Calculated properties

r²SCAN+rVV10 with HSE06 band edges predicts that a substitutional O impurity at the Se site in 1T-ZrSe2 (Δμ at the growth limit of lowest defect ΔHf) has an energy of defect formation with the Fermi level at the gap centre of 0.69 eV.

DFT-r2SCAN gives the (10-10) surface of GaAl2C [P63/mmc] (ending in Ga (out of GaAl2) over 2 Al (out of GaAl2) and 2 C) an outward shift δz of outer Ga atoms with respect to mid-slab of -0.16 Å.

r²SCAN+rVV10 with HSE06 band edges gives Pb vacancy in α-PbO [P4/nmm] (in the growth that favours it most) (remark: further charges may be stable) an energy of defect formation with the Fermi level at the gap centre of 1.90 eV.

r²SCAN+rVV10 with HSE06 band edges predicts that a substitutional N impurity at the Se site in SrAl2Se4 [Cccm, orthorhombic] (Wyckoff position 8l (0.24, 0.92, 0), growth limit with the lowest defect formation energy) has an energy of defect formation with the Fermi level at the gap centre of 2.22 eV.